The reaction Co(Me2amd)2* → Co(Me2amd)2(g) (Me2amd = N,N'-dimethylacetamidinate) at the added Co atom (originally bonded to 3 Co) on Co(0001) with an adatom (1.31 nm² cell) was studied in rev-vdW-DF2//r2SCAN+rVV10 (remark: not checked against measurements; a state may be metastable; another spin state is close in energy), where its energy required for desorption of the etch product equals 3.71 eV. The reaction Co(hfac)2* → Co vacancy + Co(hfac)2(g) at a top Co atom (originally bonded to 5 Cl) on CoCl2(10-14) (1.49 nm² cell) was studied in r2SCAN+rVV10 (remark: not checked against measurements; another spin state is close in energy; crowded by its periodic images), where its energy required for desorption of the etch product equals 1.63 eV.